Simulation summary

Within r²SCAN, the (11-20) surface of TaRuGe (space group P-6m2) (10.6 Å film) is found to have a work function of 4.55 eV.